DFT results

orthorhombic AgAs2GaK2 (Ibam) was studied in DD-r²SCANH with spin-orbit coupling, where its theoretical band gap equals 1.39 eV.
trigonal N2ThZn (P3m1) was studied in HSE06, where its formation enthalpy equals -0.91 eV per atom.
BaGa2Te4 (P4/nbm) was studied in r²SCAN+rVV10, where its V/N equals 34.7 Å³/atom.
KTlTe (Pnma) was studied in r²SCAN+rVV10, where its V/N equals 36.9 Å³/atom.
A (10-1)-oriented surface of monoclinic Al4Li2N8NbV (P21) was studied in r2SCAN, where its valence band maximum below the vacuum level equals 4.54 eV.
Within Boltzmann equation in r²SCAN, orthorhombic N2O3Ti3 (Cmcm) is found to have a coherence fraction κC/(κP + κC) at room temperature from r2SCAN BTE calculations of 6.63 %, a r2SCAN Boltzmann-transport lattice thermal conductivity anisotropy (highest/lowest direction) at room temperature of 1.22, a κ_lat along the lowest-conductivity axis (T = 300 K, BTE, r²SCAN) of 8.84 W m-1 K-1, a r2SCAN Boltzmann-equation mean phonon linewidth relative to frequency at room temperature of 2.82 % and an isotropic average of the lattice thermal conductivity tensor at room temperature (Boltzmann transport, r2SCAN meta-GGA) of 10.05 W m-1 K-1.
Within r2SCAN, triclinic La2Mo2O12TlV (P-1) is found to have a V/N of 15.0 Å³/atom.
orthorhombic AlCaCu2Ni2 (Cmmm) was studied in r2SCAN, where its mass density equals 5.88 g/cm3, its signed distance to the hull of all other phases (positive above) equals 41 meV atom⁻¹, its atomization energy per atom equals 4.06 eV per atom and its density of states at the Fermi energy equals 0.40 per eV per atom.
Within r2SCAN, tetragonal CuGaTe4Zn2 (I-4) is found to have an ε∞ (r2SCAN) of 9.49.
rhombohedral In4S5 (R-3m) was studied in r²SCAN+rVV10, where its lowest plasma energy Ep over electric-field directions equals 1.24 eV, its ratio of the two largest principal plasma energies (smaller/larger) equals 1, its α_sol (flat surface) equals 51 %, its visible light transmission (VLT) at 10 nm film thickness equals 87 %, its plasmonic figure of merit −ε′/ε″ at 633 nm equals 0.00 and its reflectivity at 633 nm equals 17 %.
triclinic AlBr4Cl2H8LiO8Zn3 (P1) was studied in an independent-particle absorption spectrum (r²SCAN+rVV10, shifted to HSE06's gap), where its theoretical blueshift of the optical absorption onset from the electronic band gap equals 0.51 eV and its birefringence Δn at 589 nm equals 1.197.
Within r²SCANh, tetragonal Ca4MgS5 (I4/mmm) is found to have a theoretical minimum direct energy gap of 3.41 eV, a mass density of 2.59 g/cm3 and a signed distance to the hull of all other phases (positive above) of 36 meV atom⁻¹.